| Compound | System | Functional | Remark | ¹⁷O C_Q [MHz] |
|---|---|---|---|---|
| low-density amorphous structure of InGaZnO₄ at 5.53 grams per cubic centimetre | O atom (bonded to 4 In; 2.71 Å from the defect) at an O vacancy holding one H (charge +1; as H on metal; the missing O was bonded to 4 In; nearest metals In at 2.2 Å, In at 2.3 Å, In at 2.5 Å, In at 2.5 Å and Ga at 3.5 Å) | HSE06 on r2SCAN geometries | such values missed their lab check; a learned potential made the glass | 3.13 |